GaB$_{3}$As$_{3}$P [P3m1, No. 156] by PET-OMAD-S (machine-learned potential) → enthalpy of formation -0.01 eV per atom
TiPtCuZn [I$\bar{4}$m2, No. 119] by LDA (remark: doubtful: it includes the strain energy of another functional's geometry) → enthalpy of formation -0.50 eV per atom
Ga$_{5}$N$_{3}$As$_{2}$ [R3m, No. 160] by r²SCAN → enthalpy of formation -0.23 eV per atom
SrCuFeB2 [I-4m2] by GGA-PBEsol → enthalpy of formation -0.04 eV per atom
ordered Zn$_{0.5}$Cd$_{0.25}$Hg$_{0.25}$S$_{0.75}$Se$_{0.25}$ [Amm2, No. 38] by GGA-PBEsol → enthalpy of formation -0.58 eV per atom
LiTaN2 [I-42d] by SCAN → enthalpy of formation -1.19 eV per atom
ordered ZrTaSi$_{0.75}$Ge$_{0.25}$ [Amm2, No. 38] by GGA-PBEsol (remark: doubtful: it relaxed to a cell whose proportions differ from the given one's by over 8%) → enthalpy of formation -0.75 eV per atom
Mg$_{2}$ScPd$_{2}$ [C2/m, No. 12] by PET-MAD-S 1.6 (machine-learned potential) → enthalpy of formation -0.62 eV per atom
InTaF6 [R-3] by GGA-PBEsol → enthalpy of formation -2.89 eV per atom
ZnGa$_{2}$SeS$_{3}$ [Cm, No. 8] by r2SCAN+D3(BJ)-ATM (remark: doubtful: it includes the strain energy of another functional's geometry) → enthalpy of formation -0.90 eV per atom
LaCoAl [C2/m] by HSE (remark: doubtful: it includes the strain energy of another functional's geometry) → enthalpy of formation -0.22 eV per atom
Mg3Cu2Ag3 [P-62m] by HSE (remark: doubtful: it includes the strain energy of another functional's geometry) → enthalpy of formation -0.10 eV per atom